Calculated properties

AlInGa10P8As4 [Cm] was studied in SevenNet-0 (machine-learned potential), where its bulk modulus K equals 69 GPa.
Within r²SCAN, tetragonal Ag4CuIn(110) [#123] (4.2 Å film) is found to have a surface energy per unit area of 0.95 J m⁻².
hexagonal CaY3(10-10) [#194] (12.6 Å film) was studied in r²SCAN, where its surface energy per unit area equals 0.76 J m⁻².
monoclinic Ba2Pd4SbS7 [#8] (close pair) was studied in r2SCAN+D3(BJ)-ATM, where its calculated highest occupied to lowest unoccupied eigenvalue gap equals 0.153 eV.
Within SG4, PtHg [P4/mmm] is found to have a near-Fermi-level density of states (DOS, window half-width ≈ 0.2 eV) of 0.274 states/eV per atom and a ⟨v_F⟩ of 10.28 10⁵ m/s.
Within rVV10, monoclinic Zr2TiMoSe8 [#12] is found to have an atomic volume of 23.6 Å³ per atom.
Within r2SCAN+rVV10, substitutional Lu on the Sc site (Lu_{Sc}) (next to 1 In, 12 Ni and 3 Sc) in trigonal Sc3Ni8In [#156] (11.1% Lu) is found to have a near-Fermi-level density of states (DOS, window half-width ≈ 0.4 eV) of 0.796 states/eV per atom.
Within PBEsol, orthorhombic Al3GaN2PSb [#38] is found to have a near-Fermi-level density of states (DOS, window half-width ≈ 0.4 eV) of 0.195 states/eV per atom and a ΔH_mix relative to Ga4N2PSb (Amm2) and Al4N2PSb (Amm2) of -1.167 meV atom⁻¹.
Within MACE-MPA-0 (machine-learned potential), substitutional Cr on the Mo site (Cr_{Mo}) (site 1 of 2) in monoclinic Ta4NbMo2C7 [#8] (1 in 6) is found to have an energy of substitution of -0.02 eV.
tetragonal PbTiO3 [P4mm] was studied in HSE06, where its length of lattice vector a equals 3.808 Å and its c lattice constant equals 4.679 Å. When PbTiO3 (P4mm) is measured, a = 3.896, c = 4.136 Å (tetragonal perovskite type).
Within r2SCAN+D3(BJ)-ATM+SOC, monoclinic Ba2ZnNAs [#11] (remark: doubtful: it includes the strain energy of another functional's geometry) is found to have a ΔE_f of -0.96 eV atom⁻¹.
Within optB88-vdW, CrB-type ZrAl is found to have a near-Fermi-level density of states (DOS, window half-width ≈ 0.4 eV) of 0.867 states/eV per atom.
Within PET-OMat-S (machine-learned potential), hexagonal Mg2Cu3P(10-10) [#194] (12.9 Å film) is found to have a surface energy per unit area of 1.10 J m⁻².
Within HSE06, Sn substituting for P in skutterudite IrP3 [Im-3] (1 in 24) is found to have a calculated largest energy gap near the Fermi level of 0.392 eV and a calculated highest occupied to lowest unoccupied eigenvalue gap of 0.000 eV.
MoInO4 [P21/c] was studied in r²SCAN, where its near-Fermi-level density of states (DOS, window half-width ≈ 0.4 eV) equals 0.248 states/eV per atom, its spin polarization near the Fermi level equals 79.79 % and its largest atomic spin magnetic moment equals 0.863 Bohr magnetons.
Within PBEsol, orthorhombic MgB2C2(001) [#58] (9.7 Å film) is found to have a calculated VBM–CBM gap of 1.30 eV.
tetragonal LaRuIrGa2 [#119] was studied in r²SCAN (remark: doubtful: it includes the strain energy of another functional's geometry), where its ΔE_f equals -0.69 eV atom⁻¹.
Within HSE06, substitutional Ti on the Ta site (Ti_{Ta}) in orthorhombic TaCoSi [#62] (1 in 8) is found to have a near-Fermi-level density of states (DOS, window half-width ≈ 0.4 eV) of 0.242 states/eV per atom.
Within r²SCAN, substitutional Zr on the Ti site (Zr_{Ti}) in orthorhombic HfTi2B4 [#71] (1 in 10) is found to have a near-Fermi-level density of states (DOS, window half-width ≈ 0.4 eV) of 0.345 states/eV per atom.
Within PBEsol, a neutral As vacancy in BaMnFeAs2 [I-4m2] (25-atom cell, from the pure elements) (remark: doubtful) is found to have a defect formation enthalpy ΔH_f of 3.19 eV.
monoclinic AuCu2In4(100) [#12] (7.1 Å film) was studied in r²SCAN, where its near-Fermi-level density of states (DOS, window half-width ≈ 0.2 eV) equals 0.318 states/eV per atom.
A neutral Cu-on-Al antisite defect (Cu_{Al}) (next to 6 Al and 4 Cu) in monoclinic ZrCu5Al7 [#5] (26-atom cell) was studied in r²SCAN, where its mean radial shift ⟨Δr⟩ of the defect's first neighbours (negative if inward) equals -0.049 Å and its displacement d_max of the most displaced host atom equals 0.161 Å.
Within HSE12+SOC, orthorhombic Ba3MgGe2(010) [#72] (7.7 Å film) (remark: doubtful: it includes the strain energy of another functional's geometry) is found to have a surface energy per unit area of 0.41 J m⁻².
Within r²SCAN, substitutional Te on the Sb site (Te_{Sb}) (next to 3 Ga and 1 In) in orthorhombic ordered In0.25Ga0.75P0.25Sb0.75 [#38] (1 in 12) is found to have a length of lattice vector a of 4.320 Å, a unit-cell parameter b of 8.607 Å, a c lattice constant of 12.20 Å, a mean distance between the dopant and its 4 nearest neighbours of 2.787 Å and a ΔV_atom/V_atom of 1.330 %.